Computed values

## amorphous InGaZnO4 of low density (5.53 g/cm³), Ga atom (bonded to 4 O; 3.43 Å from the defect) at interstitial H (charge -1; as H on metal; nearest metals Ga at 1.7 Å, Ga at 2.0 Å, Zn at 2.9 Å, Ga at 2.9 Å and Ga at 3.4 Å)
r2SCAN results
remark: such values missed their lab check; a learned potential made the glass; usually not the lowest form at this charge; includes a lasting rearrangement of the glass
⁷¹Ga quadrupole coupling C_Q (eQV_zz/h): 15.3 MHz
electric field gradient asymmetry parameter: 0.57

## amorphous In-Ga-Zn-O (In:Ga:Zn = 5:1:6), Ga atom (bonded to 4 O; 2.68 Å from the defect) at interstitial H (charge -1; as a hydroxyl; nearest metals Zn at 2.4 Å, Zn at 2.5 Å, Zn at 2.5 Å, Ga at 2.7 Å and In at 2.8 Å)
LAK on r2SCAN geometries results
remark: such values missed their lab check; a learned potential made the glass; it may ionize in a larger cell; metals trap two of the electrons, and in HSE06 such forms are almost never as stable as charge +1; includes a lasting rearrangement of the glass
⁷¹Ga quadrupole coupling C_Q (eQV_zz/h): 18.7 MHz

## amorphous Ga-Zn oxide (Ga:Zn = 2:1), Ga atom (bonded to 4 O; 2.39 Å from the defect) at an O vacancy holding one H (charge -1; as H on metal; the missing O was bonded to 3 Ga; nearest metals Ga at 1.8 Å, Ga at 2.4 Å, Ga at 2.5 Å, Ga at 2.6 Å and Zn at 3.0 Å)
HSE06 on r2SCAN geometries results
remark: such values missed their lab check; a learned potential made the glass; metals trap two of the electrons, and in HSE06 such forms are almost never as stable as charge +1; the sign means little, as η is near 1
⁷¹Ga quadrupole coupling C_Q (eQV_zz/h): 11.9 MHz

## amorphous In-Ga-Zn oxide (In:Ga:Zn = 1:1:2), Ga atom (neighbours O at 1.85, 1.86 and 1.86 Å; H at 1.58 Å; nearest metal Zn at 2.89 Å; 1.58 Å from the defect) at interstitial H (charge -1; as H on metal; nearest metals Ga at 1.6 Å, Zn at 2.1 Å, Zn at 3.0 Å, In at 3.2 Å and Zn at 3.3 Å)
r2SCAN results
remark: such values missed their lab check; a learned potential made the glass; usually not the lowest form at this charge; includes a lasting rearrangement of the glass
⁷¹Ga quadrupole coupling C_Q (eQV_zz/h): -16.0 MHz
electric field gradient asymmetry parameter: 0.34